Computed values

Q: What does ωB97M-V//ωB97X-D3(BJ) give for gaseous MnCl(CO) (name: carbonylchloromanganese) (remark: not checked against measurements; spin-contaminated; the ion may have a lower form)?
A: The electron affinity E(optimized neutral) − E(optimized anion) is 1.09 eV and the E(neutral) − E(anion) at the anion's equilibrium geometry is 1.43 eV.

Task: estimate the B2GP-PLYP-D3(BJ)//ωB97X-D3(BJ) result for gaseous GaMe3(OH2) (name: aquatrimethylgallium) (remark: not checked against measurements; the ion is at best metastable; a dipole-bound anion wouldn't show in this basis).
Answer: electron affinity (adiabatic, anion in loosely held pieces) -0.18 eV

Q: What does B2GP-PLYP-D3(BJ)//ωB97X-D3(BJ) give for gaseous AlF3(NHMe2) (name: (dimethylamine)trifluoroaluminium) (remark: not checked against measurements; the ion is at best metastable; a dipole-bound anion wouldn't show in this basis)?
A: The electron affinity (adiabatic, anion in loosely held pieces) is -0.72 eV.

Q: What does CCSD(T)//ωB97X-D3(BJ) give for gaseous benzotriazole (remark: more diffuse functions might bind the anion more; the ion is at best metastable; a dipole-bound anion wouldn't show in this basis)?
A: The electron affinity E(optimized neutral) − E(optimized anion) is -0.13 eV.

Task: estimate the ωB97M-V//ωB97X-D3(BJ) result for gaseous ZrI3 (name: zirconium triiodide) (remark: not checked against measurements; a ground state's spin is unsure).
Answer: electron affinity E(optimized neutral) − E(optimized anion) 1.91 eV

Q: What does ωB97M-V//ωB97X-D3(BJ) give for gaseous Sb(CF3)Cl (name: chloro(trifluoromethyl)antimony) (remark: not checked against measurements)?
A: The electron affinity E(optimized neutral) − E(optimized anion) is 2.18 eV.

Task: estimate the B2GP-PLYP-D3(BJ)//ωB97X-D3(BJ) result for gaseous CoCp(CO)2 (name: dicarbonyl(cyclopentadienyl)cobalt) (remark: not checked against measurements; the double hybrid and the other functionals disagree).
Answer: electron affinity E(optimized neutral) − E(optimized anion) -1.34 eV and E(neutral) − E(anion) at the anion's equilibrium geometry 0.17 eV

Q: What does B2GP-PLYP-D3(BJ)//ωB97X-D3(BJ) give for gaseous CH3Cl (name: chloromethane) (remark: not checked against measurements)?
A: The electron affinity (adiabatic, anion in loosely held pieces) is 0.22 eV and the vertical photodetachment energy of the anion (loosely associated fragments) is 3.69 eV.